compound	symmetry	system	functional	remark	result	experiment
CaMn2Ge2(001) slab	I4/mmm	-	DFT (r2SCAN)	-	surface energy per unit area 1.18 J/m2	-
Ta2Co3Si(10-12) slab	P6_3/mmc	-	DFT (r2SCAN)	-	surface energy per unit area 2.91 J/m2	-
Cu2SnTeS2	Cmc2_1	-	r2SCAN+rVV10	-	cell volume per atom 22.2 Å3/atom	-
Ga2AlN3	Imm2	-	a calculation of effective masses (r2SCAN on HSE06's structure, without spin-orbit coupling)	-	magnitude of the exchange splitting of the conduction band edge 0.00 eV; splitting between the lowest and next conduction bands at the conduction band minimum 3.41 eV; minimum splitting between the top two valence bands near the VBM 0.00 eV; m_h* along the lightest direction 0.59 mₑ; hole effective mass in the heaviest direction 2.28 mₑ; energy separation between the VBM and the opposite-spin valence band edge 0.00 eV	-
MgCdSe2	P-4m2	-	r2SCANh	-	ΔE_f -1.16 eV per atom	-
Hf2Ir6B	Fm-3m	-	PBEsol with the coupling to phonons	-	electronic specific heat coefficient γ 9.03 mJ/(mol K²)	-
BaCa2P2	P-3m1	-	hybrid DFT (HSE06)	-	calculated E_g 2.16 eV	-
Ca2Pd2Sn	C2/c	-	DFT (r2SCAN)	-	magnetic moment 0.00 μ_B/atom	-
Gd2S3-type Y2O3	Pnma	-	DFT (r2SCAN)	-	ρ 5.86 g/cm3; formation energy ΔE_cp relative to the most competing phases 101 meV per atom; atomization energy per atom 7.12 eV per atom	Y2O3 (bcc, Ia-3): density 5.03 g/cm³; Y2O3 (cubic, Ia-3): cohesive energy 7.2726 eV per atom (0 K)
melilite-type Ca2BeSi2O7	-	-	DFT (r2SCAN)	-	maximum longitudinal piezoelectric constant e_33 0.43 C m⁻²; d_33,max 4.1 pC/N; highest longitudinal piezoelectric g constant 53.7 mV m/N; largest shear piezoelectric strain constant 10.0 pC/N; piezoelectric d coefficient for hydrostatic loading 0.0 pC/N; maximum electromechanical coupling coefficient k_t² 1.2 %	-
Ba7Al4Ge9	Fmm2	-	DFT (r2SCAN)	-	ρ 4.91 g/cm3; formation energy ΔE_cp relative to the most competing phases 2 meV per atom; atomization energy per atom 3.80 eV per atom; total DOS at the Fermi energy 0.37 per eV per atom	-
Cs3ReO4	I-42m	-	DFT (r2SCAN)	-	O EFG V_zz 7.08 10²¹ V/m²; O quadrupolar asymmetry parameter η_Q 0.04; ¹⁷O QCC 4.38 MHz	-
kesterite Cu2ZnGeTe4	-	-	hybrid DFT (HSE06)	-	calculated E_g 0.55 eV	-
Na2ZnO2	P2_1/c	-	DFT (r2SCAN)	-	ρ 3.68 g/cm3; formation energy ΔE_cp relative to the most competing phases -4 meV per atom; atomization energy per atom 3.40 eV per atom	-
Sr2NiSi3	P-62m	-	DFT (r2SCAN)	-	ρ 4.00 g/cm3; formation energy ΔE_cp relative to the most competing phases 39 meV per atom; atomization energy per atom 4.23 eV per atom; total DOS at the Fermi energy 0.41 per eV per atom	-
Ca5Se4S	I-4m2	-	HSEsol	without LO-TO splitting	highest optical phonon frequency at Γ 291 1/cm	-
V3CrC	C2/m	-	DFT (r2SCAN)	-	magnetic moment 0.00 μ_B/atom	-
Ti6Ga4N	C222_1	-	DFT (r2SCAN)	-	cell volume per atom 14.6 Å3/atom	-
V2GaC MAX phase	-	-	DFT (r2SCAN)	-	cell volume per atom 11.8 Å3/atom	-
AgCd2AlSe4	I-42m	temperature: 300, carriers: holes, doping: 19	DFT (r2SCAN)	-	AMSET peak σS² along the most favorable axis divided by σS² along the least favorable axis at equal p-type doping and 300 K 2.1; peak p-type ZT at 300 K with an assumed lattice thermal conductivity 0.24; deformation potential E_def of the valence band 1.4 eV; electronic relative permittivity ε_el provided to AMSET 6.3; ε_s (AMSET input) 9.5	-
Fe6Si2B	P-62m	-	DFT (r2SCAN)	-	reflectivity at 58.4 nm (TDDFT) 23.6 %; reflectivity at 30.4 nm (TDDFT) 0.72 %; inverse absorption coefficient α⁻¹ at 58.4 nm from time-dependent density functional theory 8.3 nm; inverse absorption coefficient α⁻¹ at 30.4 nm from time-dependent density functional theory 24.5 nm	-
Rb2CuSb	Cmcm	-	r2SCAN+rVV10	-	cell volume per atom 35.2 Å3/atom	-
ullmannite-type IrSbSe	P2_13	-	DFT (r2SCAN)	-	shear modulus G 90 GPa; Young's modulus (Y) 223 GPa	-
SrNb7O9	P4/mmm	-	DFT (r2SCAN)	-	ω_log (r2SCAN) 25.8 meV; London magnetic penetration depth of the defect-free crystal from r2SCAN 76 nm; coherence length ξ of the defect-free superconductor calculated with the r2SCAN functional 4360 nm; twice the first moment of the Eliashberg function α²F(ω) in r2SCAN 379 meV²	-